We ran HSE on hexagonal Na2Ta2(P2O7)3 (P6_3/m, hexagonal) and found that its theoretical band-gap energy is 5.22 eV.
When Cu6ZrWS8 (F-43m) is calculated with r²SCAN, the mean Cu Bader volume is 14.2 Å³, the mean Zr Bader volume is 12.8 Å³, the mean W Bader volume is 13.7 Å³ and the mean S Bader volume is 27.5 Å³.
We ran r²SCAN on SrNi2Ge (P63/mmc) and found that its C_abs/V of a small sphere in water (400–700 nm) is 28 μm²/μm³ and its C_abs/V of a small sphere in water (700–1350 nm) is 6.8 μm²/μm³.
We ran r²SCAN on triclinic Cs2(O2)F6 (P1, triclinic) and found that its effective mass of holes in the b direction is 0.65 m₀.
We ran r²SCAN on orthorhombic NbMo2Ge6 (C222, orthorhombic) and found that its Mo quadrupolar coupling constant CQ (absolute value) is 0.552 MHz and its highest zero-field quadrupole resonance frequency of the Mo nuclei is 0.150 MHz.
When NaSn2VBr8 (P2/m) is calculated with r²SCAN+U+rVV10, the mean atomic volume is 30.6 Å3/atom.
When tetragonal BaNiAgP (P4/nmm, tetragonal) is calculated with r²SCAN, the rigidity modulus is 21.0 GPa, the modulus of elasticity is 55.6 GPa, the Poisson's ratio σ is 0.32, the density is 6.27 g/cm^3, the bulk modulus (K) is 52.2 GPa and the universal elastic anisotropy (AU) is 2.4.
We ran r²SCAN+rVV10 on monoclinic SnGeCl4 (C2/m, monoclinic) and found that its theoretical min. direct gap is 2.80 eV and its theoretical band-gap energy (incl. SOC) is 2.53 eV.